(010) Sc3Co2Si3 surface (Cmcm) | the study of adsorption in BEEF-vdW (on RPBE's structures) | BEEF-vdW error estimate for E_ads(O): 0.32 eV | BEEF-vdW error estimate for E_ads(N): 0.34 eV | σ_BEEF-vdW(ΔE_ads(N) − ΔE_ads(O)): 0.19 eV
TiNbSe5 (P-1) | r2SCAN+rVV10 | calculated E_gap: 0.00 eV
(100) Nb4Fe2N surface (Fd-3m) | r2SCAN | workfunction: 3.44 eV
NaLuTe2 (R-3m) | r2SCAN+rVV10 | formation energy: -1.49 eV per atom
YMoN2 (P63/mmc), no spin | r2SCAN | atomic volume: 11.8 Å3/atom
(118) TiCu2P surface (I41/amd) | r2SCAN | surface formation energy: 1.46 J/m²
Sr2Zr7O16 (R-3), Ga in an interstitial position | the study of a defect (r2SCAN, against HSE06's band edges) | energy of formation of the defect with the Fermi energy at the gap centre, in the growth limit that favours it: 1.65 eV | midgap interstitial formation energy E_form relative to the elemental phase: 1.65 eV
(0001) YMnCo3B surface (P6/mmm), slab: large | r2SCAN | DFT-r2SCAN COOH adsorption energy: -2.29 eV | DFT-r2SCAN HCOO adsorption energy: -3.65 eV | r²SCAN relative adsorption energy ΔΔE_ads(COOH − HCOO): 1.358 eV
FeAlO3 (R-3) | r2SCAN+U | maximum magnetic moment on an individual atom: 3.95 Bohr magnetons | volume magnetization μ_0M: 0.00 T | energetic preference for ferromagnetism over the lowest-lying alternative ordering: -13 meV per magnetic atom [experiment: FeAlO3 (orthorhombic, Pna21): saturation moment per atom 0.08 μB (powder, approximate, spontaneous magnetization per Fe)]
ordered Mg0.6Cd0.4Se (I-4m2) | QSGW with the vertex | fundamental gap from vertex-corrected quasiparticle self-consistent GW: 3.28 eV | vertex-corrected QSGW direct band gap: 3.28 eV
(001) Mg3Ta2O8 surface (C2/c) | r2SCAN | surface formation energy: 0.87 J/m²
(112) Y2Ru5Ga9 surface (I4/mmm) | r2SCAN | surface formation energy: 1.59 J/m²